Calculated properties

1. amorphous HfO2 with 6.7 OH per nm², carrying the product of O-H* + Ru(PhEt)(Et-chd) → O-Ru(PhEt)(Et-chd·H)*, H2 adsorbed, 1.19 nm² cell: transition-state theory on optB88-vdW//r²SCAN+rVV10 (remark: not checked against measurements; one patch of a glass that a learned potential made; the precursor's own reaction is doubtful) Arrhenius activation energy of molecular desorption (250 °C) 0.10 eV, log10 of the rate constant of molecular desorption in s⁻¹ (150 °C) 12.1, log10 of the rate constant of molecular desorption in s⁻¹ (250 °C) 12.4, log10 of the rate constant of molecular desorption in s⁻¹ (350 °C) 12.5, log10 of the rate constant of molecular desorption in s⁻¹ (450 °C) 12.6
2. clean Mo(110), MoCl5 adsorbed on a full inhibitor layer of iodoethane (bound by EtI → C2H5* + I*; 2.6 per nm²), A = 1.54 nm² per cell: transition-state theory on optB88-vdW//r²SCAN+rVV10 (remark: not checked against measurements; the inhibitors move aside, over an unknown barrier; with estimated vibrations) Arrhenius activation energy of molecular desorption (400 °C) 3.84 eV, log10 of the rate constant of molecular desorption in s⁻¹ (250 °C) -19.0, log10 of the rate constant of molecular desorption in s⁻¹ (400 °C) -10.7, log10 of the rate constant of molecular desorption in s⁻¹ (550 °C) -5.5
3. amorphous WO3 with 4.1 × 10¹⁴ OH/cm² (model of W native oxide), H2 adsorbed on a full inhibitor layer of acetic acid (bound by AcOH + OH* → C2H3O2* + H2O; 3.4 per nm²), A = 1.46 nm² per cell: transition-state theory on r²SCAN+rVV10 (remark: this method missed its lab check on layers' densities and losses; one patch of a glass that a learned potential made; the reference surface relaxed to a lower form) Arrhenius activation energy of molecular desorption (250 °C) 0.02 eV, log10 of the prefactor of molecular desorption in s⁻¹ (250 °C) 12.7, log10 of the rate constant of molecular desorption in s⁻¹ (150 °C) 12.5, log10 of the rate constant of molecular desorption in s⁻¹ (250 °C) 12.5, log10 of the rate constant of molecular desorption in s⁻¹ (350 °C) 12.5, log10 of the rate constant of molecular desorption in s⁻¹ (450 °C) 12.5
4. CoSi2(111) (bare, Si-Co-Si termination), HfCl4 adsorbed on a full inhibitor layer of butanethiol (bound by BuSH → C4H9S* + H*; 3.6 per nm²), less one molecule per cell,, A = 1.10 nm² per cell: transition-state theory on optB88-vdW//r²SCAN+rVV10 (remark: not checked against measurements; with estimated vibrations) Arrhenius activation energy of molecular desorption (250 °C) 0.71 eV, log10 of the rate constant of molecular desorption in s⁻¹ (150 °C) 8.0, log10 of the rate constant of molecular desorption in s⁻¹ (250 °C) 9.6, log10 of the rate constant of molecular desorption in s⁻¹ (350 °C) 10.7
5. dried amorphous SiO2 with 1.4 × 10¹⁴ free OH/cm² and strained, exposed surface Si, bis(ethylcyclopentadienyl)ruthenium adsorbed on a full inhibitor layer of aniline (bound by aniline → C6H6N* + H*; 1.4 per nm²), A = 1.45 nm² per cell: transition-state theory on optB88-vdW//r²SCAN+rVV10 (remark: not checked against measurements; one patch of a glass that a learned potential made; the slab has a lower form; with estimated vibrations) Arrhenius activation energy of molecular desorption (250 °C) 1.11 eV, log10 of the rate constant of molecular desorption in s⁻¹ (150 °C) 5.0, log10 of the rate constant of molecular desorption in s⁻¹ (250 °C) 7.6, log10 of the rate constant of molecular desorption in s⁻¹ (350 °C) 9.3
6. bare TiN(100), WOCl4 adsorbed on a full inhibitor layer of aniline (bound by aniline → C6H6N* + ½ H2; 4.5 per nm²), 1.78 nm² cell: transition-state theory on optB88-vdW//r²SCAN+rVV10 (remark: not checked against measurements; the adsorbed precursor is ionized, so this holds only at about one per cell; with estimated vibrations) Arrhenius activation energy of molecular desorption (400 °C) 0.87 eV, log10 of the rate constant of molecular desorption in s⁻¹ (250 °C) 8.3, log10 of the rate constant of molecular desorption in s⁻¹ (400 °C) 10.2, log10 of the rate constant of molecular desorption in s⁻¹ (550 °C) 11.4
7. clean Ru(10-10), tetrakis(dimethylamido)hafnium adsorbed on a full inhibitor layer of (dimethylamino)trimethylsilane (bound by SiMe3(NMe2) → SiC5H14N* + ½ H2; 2.2 per nm²), less one molecule per cell,, A = 0.92 nm² per cell: transition-state theory on r²SCAN+rVV10 (remark: not checked against measurements; crowded by its periodic images; its electronic state is in doubt; r2SCAN+rVV10's magnetism here may be an artefact; with estimated vibrations) Arrhenius activation energy of molecular desorption (250 °C) 1.23 eV, log10 of the prefactor of molecular desorption in s⁻¹ (250 °C) 19.1, log10 of the rate constant of molecular desorption in s⁻¹ (150 °C) 4.4, log10 of the rate constant of molecular desorption in s⁻¹ (250 °C) 7.2, log10 of the rate constant of molecular desorption in s⁻¹ (350 °C) 9.1
8. amorphous Ta2O5 film surface with an areal OH density of 4.7/nm², H2 adsorbed on a full inhibitor layer of ethanol (bound by EtOH + OH* → C2H5O* + H2O; 4.7 per nm²), A = 1.27 nm² per cell: transition-state theory on optB88-vdW//r²SCAN+rVV10 (remark: r2SCAN+rVV10 missed its lab check on layers' densities and losses; one patch of a glass that a learned potential made; the slab has a lower form) Arrhenius activation energy of molecular desorption (250 °C) 0.03 eV, log10 of the rate constant of molecular desorption in s⁻¹ (150 °C) 12.4, log10 of the rate constant of molecular desorption in s⁻¹ (250 °C) 12.5, log10 of the rate constant of molecular desorption in s⁻¹ (350 °C) 12.5, log10 of the rate constant of molecular desorption in s⁻¹ (450 °C) 12.5